PET-OMat-S (machine-learned potential) predicts that In₂Ga₃As₅ (space group C2) has a lowest optical phonon at the zone centre (negative if imaginary) of 65.32 cm⁻¹.

PET-MAD-S 1.6+D3(BJ) (machine-learned potential) predicts that CdZnSb₃I (space group Cc) has a lowest optical phonon at the zone centre (negative if imaginary) of 31.42 cm⁻¹.

MACE-MPA-0+D3(BJ) (machine-learned potential) predicts that In₄GaAs₅ (space group R3m) has a lowest optical phonon at the zone centre (negative if imaginary) of 30.06 cm⁻¹.

PBE gives TaNb (space group Cmme) a lowest optical phonon at the zone centre (negative if imaginary) of 67.07 cm⁻¹.